{"formula": "6H-ZnS", "sg": "P63mc", "case": "As substituting for S (site 2 of 3), 1 in 18", "xc": "PET-OMAD-S (machine-learned potential)", "substitutional energy [eV]": 2.46}
{"formula": "W2MoReSe8", "sg": "Pmm2", "case": "Cl_Se (site 1 of 4), 1 in every 16 substituted", "xc": "rev-vdW-DF2", "substitutional energy [eV]": 0.74}
{"formula": "LiPd2Tl", "sg": "I4/mmm", "case": "In substituting for Tl, 1 in 8", "xc": "MACE-MPA-0 (machine-learned potential)", "substitutional energy [eV]": -0.81}
{"formula": "InGa2P3", "sg": "Cm", "case": "As_P (next to 3 Ga and 1 In), biaxial ε∥ = -3.6% in (11-20) ({110} in cubic indices), 1/12 substitution", "xc": "GGA-PBEsol", "remark": "doubtful: it includes the strain energy of another functional's geometry", "substitutional energy [eV]": 0.25}
{"formula": "ordered Sn0.125Si0.875", "sg": "Amm2", "case": "Al_Sn, 1 in every 4 substituted", "xc": "r²SCAN", "substitutional energy [eV]": 0.15}
{"formula": "TiTaW2Mo4", "sg": "R-3m", "case": "Fe substituting for Ti, 1 in 4", "xc": "r²SCAN", "remark": "doubtful: it includes the strain energy of another functional's geometry", "substitutional energy [eV]": 1.33}
{"formula": "Mg5Al3", "sg": "Amm2", "case": "Cd substituting for Al (site 2 of 3), 1 in 24", "xc": "r²SCAN", "remark": "doubtful: it includes the strain energy of another functional's geometry", "substitutional energy [eV]": -0.15}
{"formula": "ordered Mg0.25Zn0.75O", "sg": "P3m1", "case": "Li_Mg, 1 in every 4 substituted", "xc": "GGA-PBEsol", "substitutional energy [eV]": 3.16}
{"formula": "ordered Sn0.125Ge0.75Si0.125", "sg": "P3m1", "case": "Al_Si, 1 in every 4 substituted", "xc": "SevenNet-l3i5 (machine-learned potential)", "substitutional energy [eV]": -0.04}
{"formula": "Ge4Si3C3", "sg": "Cm", "case": "As_Ge (site 3 of 4), 1 in every 12 substituted", "xc": "r²SCAN+D3(BJ)", "remark": "doubtful: it includes the strain energy of another functional's geometry", "substitutional energy [eV]": 1.31}
{"formula": "tungsten hemicarbide", "sg": "P-31m", "case": "S_C (site 1 of 2), 1 in every 9 substituted", "xc": "GGA-PBE", "substitutional energy [eV]": 2.66}
{"formula": "NiFeSb", "sg": "R3m", "case": "Co substituting for Ni, 1 in 8", "xc": "r²SCAN+rVV10", "remark": "doubtful: it includes the strain energy of another functional's geometry", "substitutional energy [eV]": 0.18}
{"formula": "Cd3SSeTe", "sg": "P3m1", "case": "Cl substituting for S (site 2 of 2), 1 in 6", "xc": "r²SCAN", "substitutional energy [eV]": 0.58}
{"formula": "CdHgTe2", "sg": "P3m1", "case": "Zn substituting for Hg, 1 in 9", "xc": "r²SCAN", "substitutional energy [eV]": -0.69}
{"formula": "Al2GaP3", "sg": "P3m1", "case": "Sn_Al (site 2 of 2), 1 in every 8 substituted", "xc": "GGA-PBE", "substitutional energy [eV]": 2.09}
{"formula": "manganese monosulfide", "sg": "R-3m", "case": "As_S, 1 in every 14 substituted", "xc": "GGA-PBEsol", "substitutional energy [eV]": 1.88}
{"formula": "hexagonal vanadium diboride", "case": "Ti_V, 1 in every 8 substituted", "xc": "SevenNet-0 (machine-learned potential)", "substitutional energy [eV]": -1.04}
{"formula": "rock-salt aluminium nitride", "case": "Ga_Al, 1 in every 16 substituted", "xc": "GGA-PBE", "remark": "doubtful: it includes the strain energy of another functional's geometry", "substitutional energy [eV]": 2.88}
{"formula": "Ba2SnTiO6", "sg": "Fm-3m", "case": "Sb_Ti, 1 in every 4 substituted", "xc": "GGA-PBEsol", "substitutional energy [eV]": 6.19}
{"formula": "ordered In0.75Ga0.25N", "sg": "Cm", "case": "Ge_Ga, 1-in-4 substitution, +1.2% biaxial epitaxial strain on (001), i.e. {10-11} referred to the hexagonal parent cell", "xc": "GGA-PBE", "substitutional energy [eV]": 0.86}
{"formula": "europium hexaboride", "sg": "Pm-3m", "case": "Sr_Eu, 1 in every 4 substituted", "xc": "r²SCAN", "remark": "doubtful: it includes the strain energy of another functional's geometry", "substitutional energy [eV]": 0.23}
{"formula": "Zr5C2N3", "sg": "R-3m", "case": "Cl substituting for C, 1 in 8", "xc": "GGA-PBE", "substitutional energy [eV]": 1.89}
{"formula": "BiSb5Te6", "sg": "P3m1", "case": "S_Te (site 1 of 6), 1 in every 18 substituted", "xc": "MACE-MPA-0+D3(BJ) (machine-learned potential)", "substitutional energy [eV]": -0.13}
{"formula": "ordered Hf0.2Zr0.8N", "sg": "I4/m", "case": "Cl_N (next to 2 Hf and 4 Zr), 1 in every 20 substituted", "xc": "GGA-PBE", "substitutional energy [eV]": 4.28}
{"formula": "ordered Ge0.5Si0.5O2", "sg": "I-4", "case": "Sb_Si, 1 in every 5 substituted", "xc": "rSCAN", "remark": "doubtful: it includes the strain energy of another functional's geometry", "substitutional energy [eV]": 6.53}
{"formula": "ordered HfS1.75Se0.25", "sg": "P3m1", "case": "P_S (site 2 of 3), 1 in every 21 substituted", "xc": "PET-OMat-S+D3(BJ) (machine-learned potential)", "substitutional energy [eV]": 2.52}
{"formula": "Ge3Si7", "sg": "Cm", "case": "Al substituting for Si (site 6 of 7), 1 in 21", "xc": "AM05", "remark": "doubtful: it includes the strain energy of another functional's geometry", "substitutional energy [eV]": 0.91}
{"formula": "C15 CaPt2", "case": "Zn_Pt, 1 in every 16 substituted", "xc": "AM05", "remark": "doubtful: it includes the strain energy of another functional's geometry", "substitutional energy [eV]": 0.14}
{"formula": "ordered Mg0.5Zn0.5O", "sg": "Cm", "case": "Al_Mg (site 1 of 2), 1 in every 9 substituted", "xc": "r²SCAN", "substitutional energy [eV]": 0.12}
{"formula": "Ga3Al2As5", "sg": "Cm", "case": "Te substituting for As (site 4 of 5), 1 in 15", "xc": "PBE+D3(BJ)", "remark": "doubtful: it includes the strain energy of another functional's geometry", "substitutional energy [eV]": 0.98}
{"formula": "Ge2Si3C3Sn2", "sg": "P3m1", "case": "Sb_Sn (3-fold site), 1 in every 6 substituted", "xc": "rSCAN", "remark": "doubtful: it includes the strain energy of another functional's geometry", "substitutional energy [eV]": 1.59}
{"formula": "4H-BaRuO3", "sg": "P63/mmc", "case": "Sb substituting for Ru, 1 in 8", "xc": "GGA-PBEsol", "substitutional energy [eV]": -0.47}